We ran PET-OMat-S (machine-learned potential) on the sodium magnesium germanide NaMgGe (space group P4/nmm) and found that its lowest optical phonon at the zone centre (negative if imaginary) is 104.7 cm⁻¹.
We ran PBEsol on CaMg2P2 (space group P-3m1) and found that its lowest optical phonon at the zone centre (negative if imaginary) is 164.9 cm⁻¹, its mean electronic relative permittivity is 8.169, its mean lattice thermal conductivity at 300 K is 7.505 W/(m K), its lattice thermal conductivity across the c axis at 300 K is 7.553 W/(m K), its lattice thermal conductivity along the c axis at 300 K is 7.407 W/(m K) and its mean lattice thermal conductivity at 300 K with a single isotope of each element is 7.687 W/(m K).